Computed values

Task: estimate the LDA result for ordered Si0.5Ge0.5N (space group Pmn21).
Answer: m_h* (harmonic average over directions) 0.364 m0